rock-salt PbSe (Fm-3m) by DFT-PBEsol -> Hill shear modulus 30.12 GPa, polycrystalline Young's modulus (Hill) 76.19 GPa, C11 139.5 GPa, C12 11.21 GPa, C44 17.17 GPa, Poisson's ratio ν_H in the Hill approximation 0.265; vs experiment: shear modulus 25.4 GPa, Young's modulus 65.2 GPa (rock salt, ultrasonic sound velocity), C11 123.7 GPa (rock salt, 298 K), C12 19.8 GPa (rock salt, 195.8 K), C44 15.53 GPa (cubic, single crystal, 298 K), Poisson's ratio 0.29 (300 K, from measured sound speeds, ultrasonic pulse-echo)
Mg3PAs (No. 25) by DFT-PBEsol -> Hill shear modulus 29.60 GPa, polycrystalline Young's modulus (Hill) 74.37 GPa
Ca3TiCAs2 (P-6m2) by SevenNet-l3i5 (machine-learned potential) (remark: not the ground state) -> Hill shear modulus 13.77 GPa, polycrystalline Young's modulus (Hill) 38.58 GPa, C11 76.04 GPa, C12 67.87 GPa, C13 45.20 GPa, C33 115.2 GPa
BiSbTe3 (R3m) by PET-OMAD-S+D3(BJ) (machine-learned potential) -> Hill shear modulus 19.79 GPa, polycrystalline Young's modulus (Hill) 51.70 GPa, C11 70.02 GPa, C12 23.81 GPa, C13 38.28 GPa, C33 59.97 GPa
CrVP2 (P-3m1) by PET-OMat-S (machine-learned potential) -> Hill shear modulus 129.1 GPa, polycrystalline Young's modulus (Hill) 311.4 GPa, C11 258.4 GPa, C12 80.09 GPa, C13 146.9 GPa, C33 405.4 GPa
Mg3S2Se (No. 119) by DFT-PBEsol -> Hill shear modulus 16.94 GPa, polycrystalline Young's modulus (Hill) 46.04 GPa, C11 83.43 GPa, C12 31.85 GPa, C13 48.16 GPa
CoAgAl (P3m1) by EAM (force field) -> Hill shear modulus 46.48 GPa, polycrystalline Young's modulus (Hill) 124.9 GPa, C11 207.4 GPa, C12 102.8 GPa, C13 90.72 GPa, C33 213.1 GPa
ordered MnS0.5Se0.5 (No. 21) by SevenNet-l3i5 (machine-learned potential) (remark: doubtful) -> Hill shear modulus 10.58 GPa, polycrystalline Young's modulus (Hill) 30.07 GPa, Poisson's ratio ν_H in the Hill approximation 0.420, longitudinal sound velocity v_l (polycrystalline) 4.520 km/s, speed of sound (shear waves, polycrystal) 1.674 km/s, θ_D^el 195.4 K
inverse perovskite Sc3AlC by DFT-r2SCAN -> Hill shear modulus 89.85 GPa, polycrystalline Young's modulus (Hill) 209.8 GPa, C11 232.4 GPa, C12 41.49 GPa, C44 86.30 GPa, Poisson's ratio ν_H in the Hill approximation 0.167
KMoS2 (No. 2) by SevenNet-l3i5 (machine-learned potential) (remark: doubtful) -> Hill shear modulus 31.93 GPa, polycrystalline Young's modulus (Hill) 84.45 GPa, Poisson's ratio ν_H in the Hill approximation 0.323, longitudinal sound velocity v_l (polycrystalline) 5.415 km/s, speed of sound (shear waves, polycrystal) 2.772 km/s, θ_D^el 341.1 K
Mg2HgZn3S6 (P3m1) by MACE-MPA-0+D3(BJ) (machine-learned potential) -> Hill shear modulus 21.96 GPa, polycrystalline Young's modulus (Hill) 59.33 GPa, C11 96.87 GPa, C12 54.68 GPa, C13 44.30 GPa, C33 116.9 GPa
ordered BiSbS1.5Te1.5 (No. 8) by MACE-MPA-0+D3(BJ) (machine-learned potential) -> Hill shear modulus 15.69 GPa, polycrystalline Young's modulus (Hill) 41.30 GPa